r2SCAN gives NbWVC₃ (No. 38) a V/N of 10.4 Å^3/atom. HSE06 gives RbIn₂ (No. 74) a V/N of 34.5 Å^3/atom. rev-vdW-DF2 predicts that Zn2NI (P63/mmc) (at 0.5 GPa) has a V/N of 17.0 Å^3/atom. MACE-MPA-0 (machine-learned potential) predicts that Li₂GaBTe₄ (No. 82) has a V/N of 27.3 Å^3/atom.